Calculated properties

Calculations on BiIBr4 in C2/c with r2SCAN+rVV10 yield an effective hole mass parallel to b of 1.2 m0, an effective hole mass 15° away from the [101] direction of 1.6 m0 and an effective hole mass 19° away from the [10−1] direction of 3.4 m0.
Calculations on monoclinic ScSr2SbO6 with r²SCAN yield an effective hole mass parallel to b of 2.3 m0, a hole mass 4° off the a-axis of 2.3 m0 and a hole effective mass at 4° from the c* axis of 3.1 m0.
Calculations on Sn2Ni2SrO7 in I4/mmm with r2SCAN+U yield an ab-plane hole mass of 1.3 m0.
With r²SCAN, we obtain for PuN3O6 in R3m a hole effective mass along the c axis of 17 m0.
Calculations on SrNaBr2Cl in Cmcm with r2SCAN+rVV10 yield a hole effective mass along the c axis of 1.0 m0, an effective hole mass parallel to b of 3.4 m0 and a hole eff. mass (a direction) of 5.2 m0.
Calculations on C15H15F3O in P21 with r2SCAN+rVV10 yield a hole effective mass along the c axis of 9.3 m0 and an effective hole mass parallel to b of 12 m0.
Calculations on CaZrAs2O8 in C2/m with r²SCAN yield an effective hole mass parallel to b of 1.4 m0, a hole eff. mass (9° from c) of 12 m0 and a hole effective mass at 9 degrees from the direction perpendicular to the bc plane of 43 m0.
With r2SCAN+rVV10, we obtain for Cd2Sr2NaSb3 in Pnma an effective hole mass parallel to b of 0.15 m0, a hole eff. mass (a direction) of 0.84 m0 and a hole effective mass along the c axis of 1.4 m0.